Sn2Cu (space group Fm-3m), (111) slab, film 7.4 angstroms in thickness by OFR2 (remark: doubtful) -> density of states within about 0.2 eV of the Fermi level 0.403 states/eV per atom
Pt2Si (space group I4/mmm), Mn substituting for Si, 1 in 8 by MACE-MPA-0 (machine-learned potential) (remark: doubtful: the cell's symmetry or starting geometry may have kept it from a lower structure) -> substitution energy 1.72 eV
PtGe2 (space group Pnnm), manganese dopant on a platinum site (MnPt), substituted fraction x = 1/8 by HSE06 -> density of states within about 0.4 eV of the Fermi level 0.280 states/eV per atom, spin polarisation near the Fermi level -4.57 %, net spin moment of the cell 3.299 μB, largest spin moment on one atom 3.510 μB
SnSi6CGe6 (space group Cm) by r2SCAN -> lattice constant a 16.72 Å, lattice constant b 3.850 Å, lattice constant c 9.474 Å
Bi3Au2 (space group P63/mmc), silver dopant on a gold site (AgAu), substituted fraction x = 1/12 by HSE12s -> density of states within about 0.4 eV of the Fermi level 0.337 states/eV per atom
Nb2HfSi2 (space group P4/mbm), (100) slab, film 3.4 angstroms in thickness by MS0 (remark: doubtful: it includes the strain energy of another functional's geometry) -> surface energy 2.76 J/m2
Al4CuCo3 (space group P2/m), (110) slab, film 9.2 angstroms in thickness by r2SCAN -> work function 4.63 eV
SrLaNiO4 (space group I4mm), (100) surface, 5.7 Å film by r2SCAN -> work function 3.98 eV
GaCu2Pt5 (space group Pbam) by HSE06 (remark: doubtful: it includes the strain energy of another functional's geometry) -> energy of formation -0.39 eV/atom
CuAl2-type FeGe2, zinc dopant on an iron site (ZnFe), substituted fraction x = 1/8 by r2SCAN -> density of states within about 0.4 eV of the Fermi level 0.376 states/eV per atom, spin polarisation near the Fermi level -0.64 %, net spin moment of the cell 10.59 μB, largest spin moment on one atom 2.226 μB
GaInFe16 (space group C2/m) by PBEsol+DMFT -> largest lasting moment of a d shell in the paramagnet 1.951 μB, largest instantaneous moment of a d shell 2.421 μB
Zr2TiN (space group Immm) by HSE06 (remark: doubtful: it includes the strain energy of another functional's geometry) -> energy of formation -1.03 eV/atom
CaMnSb2 (space group P4/nmm), (101) surface, 7.9 Å film by PBEsol+DMFT (remark: not the ground state) -> largest lasting moment of a d shell in the paramagnet 3.069 μB, largest instantaneous moment of a d shell 3.309 μB
CuAg (space group R-3m) by PET-MAD-S 1.6 (machine-learned potential) -> volume 14.6 Å³/atom
Co4LaCaP4 (space group P4/mmm), (101) slab, film 10.6 angstroms in thickness by vdW-DF-C09 (remark: doubtful: it includes the strain energy of another functional's geometry) -> surface energy 1.74 J/m2
Cu2SiS3, (010) film, ≈11-Å-thick layer with the outermost S substituted by Te, indices in the ordered crystal's lattice basis by rev-vdW-DF2 -> work function 3.82 eV
Ba3Si2As4 (space group C2/c), (001) slab, film 9.7 angstroms in thickness by HISS+SOC -> calculated smallest direct gap 1.656 eV
CsInBr2 (space group C2/c), (001) surface, 10.0 Å film by PBEsol -> ionization energy 4.40 eV
LaSc3Zn4 (space group P4/mmm), neutral Sc vacancy (site 2 of 3), 32-atom cell by HSE06 -> density of states within about 0.4 eV of the Fermi level 0.646 states/eV per atom
SnAg2Au (space group I-4m2), indium dopant on a silver site (InAg) (site 1 of 2), substituted fraction x = 1/16 by r2SCAN+SOC -> density of states within about 0.4 eV of the Fermi level 0.321 states/eV per atom
SnMn3 (space group P63/mmc) by BLYP -> calculated band gap 0.00 eV
InAl3P4 (space group R3m), Tl substituting for In, 1 in 4 by r2SCAN -> substitution energy 1.17 eV
CrIn2ScS6 (space group R3), neutral scandium-on-indium antisite defect (ScIn) (site 1 of 2), 40 atoms/cell by MS-PBEl -> net spin moment of the cell 11.99 μB, largest spin moment on one atom 2.928 μB
Zn4Pt2Sr (space group P42/mnm), (100) slab, film 11.5 angstroms in thickness by r2SCAN -> work function 4.01 eV